Computed values

## Cs2InAlF6 (Fm-3m)
HSE06 results
calculated band gap Eg: 5.58 eV

## B1 Ni4 Pr1 (P6/mmm, no. 191)
r²SCAN results
B0: 161 GPa

## GeSi3C4 (I-42m), interstitial H
r2SCAN, against HSE06's band edges results
EC − ED: 0.57 eV
acceptor transition level relative to the valence band maximum: 1.78 eV
deepest defect energy level (above the VBM or below the CBM, whichever is closer): 0.57 eV
formation energy of H_i⁺ at the VBM relative to H2 gas: 1.32 eV

## Al2 Cd1 O4 (Pnma, no. 62)
r²SCAN results
remark: without LO-TO splitting
top zone-centre optical mode: 769 cm⁻¹

## Ag16PdTa14WO48 (R-3), (01-12) surface
r²SCAN results
remark: may be polar
γ_surf: 1.18 J/m^2

## Mo1 W1 Zr1 (Imma, no. 74), (013) face
r²SCAN results
γ_surf: 2.90 J/m^2

## L21 Co2VAl
r²SCAN results
B0: 206 GPa

## N6 Pt15 Rh4 Ti13 (Pm-3m, no. 221)
r²SCAN results
average volume per atom: 13.3 Å^3/atom

## Al1 C2 Zr4 (Cmcm, no. 63)
r²SCAN results
D_calc: 5.89 g/cm³
energy above the convex hull of competing phases: 62 meV atom⁻¹
cohesive energy: 6.67 eV/atom
DOS at EF: 0.45 per eV per atom

## Ge4 Zr5 (Pnma, no. 62)
r²SCAN results
calculated band gap Eg: 0.00 eV

## Ga1 O14 P2 Sb3 (R-3m, no. 166)
r2SCAN+rVV10 results
B0: 153 GPa

## Pt1 Sb4 Sc4 (P-43m, no. 215)
r²SCAN results
D_calc: 6.41 g/cm³
energy above the convex hull of competing phases: 105 meV atom⁻¹
cohesive energy: 4.63 eV/atom
DOS at EF: 0.16 per eV per atom

## Au1 Ca17 Mo5 O36 Re1 (P1, no. 1), (110) face
r²SCAN results
remark: perhaps lowered by a distortion
γ_surf: 0.89 J/m^2

## ordered MgSe0.2S0.8 (R3m, no. 160)
HSE06+D3 results
average volume per atom: 17.3 Å^3/atom

## As2 Ca8 S5 (Cmc21, no. 36)
r2SCANh results
net spin moment: 0.00 μB per atom

## Bi1 Se2 (C2/m, no. 12)
HSE06 results
calculated Eg^dir: 1.31 eV

## Ba5 Br2 Nb1 O9 Sc2 (P4mm, no. 99)
r2SCAN+rVV10 results
average volume per atom: 18.0 Å^3/atom

## Ag1 Ga1 Mg6 Se8 (F-43m, no. 216)
r²SCAN results
shear elastic modulus: 16 GPa
Young's modulus (Y): 43 GPa

## Ca1 Ni1 Sb1 (F-43m, no. 216)
r²SCAN results
D_calc: 5.61 g/cm³
energy above the convex hull of competing phases: 162 meV atom⁻¹
cohesive energy: 3.68 eV/atom
DOS at EF: 0.97 per eV per atom

## Mg5TeSe3S (R3m)
HSE06+D3 results
calculated band gap Eg: 1.08 eV

## Cl6 Cu2 Re1 (P321, no. 150)
r2SCAN+rVV10 results
average volume per atom: 21.6 Å^3/atom

## Ge2 S3 (Pnma, no. 62)
r2SCAN+rVV10 results
shear elastic modulus: 18 GPa
Young's modulus (Y): 46 GPa
expt.: Ge2 S3 (amorphous): shear modulus = 10.46 GPa (glass, listed for glass transition range)

## PtTe (P-3m1)
r2SCAN+D4 results
shear elastic modulus: 8 GPa
Young's modulus (Y): 24 GPa

## B1 Ca2 H1 N2 (P4/nmm, no. 129)
DD-r2SCANH results
calculated band gap Eg: 3.08 eV

## Al1 As1 O4 (Cmmm, no. 65)
r²SCAN results
r2SCAN electronic dielectric constant: 3.70

## Ga1 Pt3 Si4 (P63/mmc, no. 194)
r²SCAN results
B0: 163 GPa

## Rb1 Rh2 Sb2 (I4/mmm, no. 139)
r2SCAN+rVV10 results
D_calc: 6.84 g/cm³
energy above the convex hull of competing phases: -35 meV atom⁻¹
cohesive energy: 4.12 eV/atom
DOS at EF: 0.32 per eV per atom

## Mg1 O12 Ta4 Zn1 (Cmmm, no. 65)
HSE06 results
calculated band gap Eg: 4.48 eV

## Mg2 O12 Te3 Zn1 (Pbcn, no. 60)
HSE06 results
net spin moment: 0.00 μB per atom

## Al2 C2 Nb3 (I4/mmm, no. 139), (110) face
the study of adsorption in HSE06+D4 (starting from r2SCAN's structures) results
adsorption energy ΔE_H calculated with HSE06+D4: -0.56 eV

## Fe2 Ga1 Ta1 (Fm-3m, no. 225)
r2SCAN+rVV10 results
shear elastic modulus: 152 GPa
Young's modulus (Y): 380 GPa

## Ti2TaO2N (Amm2)
PBEsol results
shear elastic modulus: 159 GPa
Young's modulus (Y): 395 GPa